AgF3 (C2/c) by the study of doping limits (r²SCAN, against HSE06's band edges) => E_CBM − E_pin for n-type doping -0.65 eV
CaAg2(CO3)2 (R-3) by the study of doping limits (r²SCAN, against HSE06's band edges) => E_CBM − E_pin for n-type doping 1.26 eV, p-type doping limit relative to the valence band maximum 0.95 eV
InGa3Sb3As (R3m) by the study of doping limits (r²SCAN+rVV10, against HSE06's band edges) => E_CBM − E_pin for n-type doping -0.45 eV, p-type doping limit relative to the valence band maximum -0.77 eV
Bi3Ga2IrO9 (P-3) by the study of doping limits (r²SCAN+rVV10, against HSE06's band edges) => E_CBM − E_pin for n-type doping 1.06 eV